Computed values

Task: estimate the rev-vdW-DF2 result for FeGaHfPd in I-4m2, tetragonal (remark: doubtful: it includes the strain energy of another functional's geometry).
Answer: ΔEf -0.48 eV per atom

Q: What does PET-OMat-S (machine-learned potential) give for HfNb2Sn in P2_1/m, monoclinic?
A: The ΔEf is -0.18 eV per atom.

Task: estimate the r2SCAN+D3(BJ) result for MgO4SnZn2 in Imm2, orthorhombic (remark: doubtful: it includes the strain energy of another functional's geometry).
Answer: ΔEf -1.58 eV per atom

Task: estimate the DFT (PBEsol) result for CoFeZr2 in P4/mmm, tetragonal.
Answer: ΔEf -0.28 eV per atom

Task: estimate the HSE06 hybrid DFT result for Rh6PtCu in C2/m.
Answer: ΔEf 0.01 eV per atom

Task: estimate the PET-MAD-S 1.6 (machine-learned potential) result for Li2S3Si in Cmc2_1, orthorhombic.
Answer: ΔEf -1.24 eV per atom

Q: What does r2SCAN meta-GGA give for Fe5Ni7 in Cmmm, orthorhombic?
A: The ΔEf is -0.04 eV per atom.

Task: estimate the vdW-DF-cx result for AlIrSrTi in F-43m, cubic.
Answer: ΔEf -0.17 eV per atom

Q: What does OFR2 give for tantalum digermanide in I4/mmm, tetragonal?
A: The ΔEf is -0.17 eV per atom.

Task: estimate the BEEF-vdW result for SeSnTi in P4/nmm, tetragonal.
Answer: ΔEf -0.44 eV per atom

Task: estimate the DFT (PBEsol) result for GaO4Ru in P2_1/c, monoclinic (remark: doubtful).
Answer: ΔEf -1.38 eV per atom

Q: What does HSE06 hybrid DFT give for Ag2PdAu9 in C2/m (remark: doubtful: it includes the strain energy of another functional's geometry)?
A: The ΔEf is -0.06 eV per atom.

Task: estimate the DFT (PBEsol) result for Co4MnNb in F-43m, cubic.
Answer: ΔEf -0.12 eV per atom

Q: What does DFT (PBEsol) give for Al2HfTi2Zn2 in C2/m, monoclinic?
A: The ΔEf is -0.32 eV per atom.

Task: estimate the HSE06 hybrid DFT result for O8TaTi3 in R-3, rhombohedral.
Answer: ΔEf -2.89 eV per atom

Q: What does r2SCAN meta-GGA give for Ti4PbN2 in Cmcm?
A: The ΔEf is -1.14 eV per atom.